Computed values

When a Ge dopant on a Si site (Ge(Si)) (site 5 of 5) in SnSi4 (No. 119) (1 in 40) is calculated with evGW0@r2SCAN, the computed max. energy gap near EF is 0.594 eV and the computed energy separation between the highest filled and lowest empty states is 0.594 eV.
We ran GW (G0W0@r2SCAN) on Pb3Se2Te (No. 10) and found that its computed max. energy gap near EF is 0.376 eV and its computed energy separation between the highest filled and lowest empty states is 0.376 eV.
We ran r2SCAN on TaRu2RhAl2 (P4mm) and found that its unit-cell parameter a is 3.025 Å and its c-axis length is 18.56 Å.
We ran SCAN+rVV10 on Ta substituting for Nb in NbVO5 (Pnma) (1 in 4) (remark: doubtful: it includes the strain energy of another functional's geometry) and found that its substitution energy is -0.50 eV.
When Bi2PbSnO6 (No. 146) is calculated with vdW-DF, the directionally averaged hole effective mass (harmonic mean) is 1.462 m0.
We ran PET-MAD-S 1.6 (machine-learned potential) on SrInN (No. 129) (remark: without LO-TO splitting) and found that its highest phonon wavenumber at q = 0 (without LO–TO splitting) is 617 cm-1.
When Ag2CdGeS4 (I-42m) is calculated with r2SCAN+rVV10, the V/N is 22.7 Å³/atom.
We ran r2SCAN on an As dopant on a Si site (As(Si)) in Sr3VSi2O8 (No. 164) (1 in 6) and found that its total magnetic moment per cell is 8 μ_B and its maximum atom-resolved spin moment is 2.134 μ_B.
When a Li dopant on a Zn site (Li(Zn)) in CaZnSi (No. 194) (1 in 8) is calculated with BEEF-vdW, the substitution energy is 0.32 eV.
We ran r2SCAN on a (001) film of CoRh2Te4 (about 12 Å thick (on the ordered crystal's own axes), with Se for the outermost Te) and found that its DOS near EF (about ±0.2 eV) is 0.703 states/eV per atom.
When a neutral vacant O site (Va(O)) (site 3 of 8) in HfTi3O8 (No. 8) (36-atom cell, from the pure elements) is calculated with PBEsol, the energy of formation is 5.11 eV.
When a neutral interstitial Cu atom (Cu(i)) in NaSr3RuO6 (No. 167) (44-atom cell, from the pure elements) is calculated with PBEsol (remark: not the ground state), the energy of formation is 2.42 eV.
When In2Ga4TeS3Se2 (No. 8) is calculated with r2SCAN-L (remark: doubtful: it includes the strain energy of another functional's geometry), the mixing enthalpy with respect to Cm InGa2Te2Se and Cm InGa2S2Se is 13.34 meV atom⁻¹.
We ran r2SCAN on Nb2Au (No. 129) and found that its ΔHf is -0.14 eV/atom.
We ran r2SCAN on a Ge dopant on an Al site (Ge(Al)) in L21 Co2FeAl (1 in 8) (remark: doubtful) and found that its DOS near EF (about ±0.4 eV) is 0.302 states/eV per atom and its electron spin polarization in an energy window around EF is 19.10 %.
We ran MACE-MPA-0 (machine-learned potential) on a neutral W self-interstitial (W(i)) in WMo3S2Te6 (No. 44) (24-atom cell, from the pure elements) (remark: doubtful: it includes the strain energy of another functional's geometry) and found that its energy of formation is 3.02 eV.